| crystal | space group | case | method | result |
|---|---|---|---|---|
| orthorhombic La4 N2 Se3 | Pnnm | - | MACE-MPA-0 (machine-learned potential) | mean atomic volume 26 Å3/atom |
| hexagonal H1 Se1 Y1 | P-6m2 | N substituting for Se, 1 in 8 | r²SCAN | a-axis length 3.802 angstrom; cell parameter along the c axis 3.851 angstrom; average of the 12 shortest interatomic distances from the doping site 2.857 angstrom; per-atom volume change ΔV/V0 -3.595 % |
| delta1-molybdenum mononitride | - | - | LDA | electronic DOS in a window of about ±0.2 eV centered on the Fermi energy 0.556 states/eV per atom; Fermi-surface average of vF 6.168 10⁵ m/s |
| Mg2SnO4 | Pbam | (100) surface, 7.8 Å film | r²SCAN | EA 4.5 eV |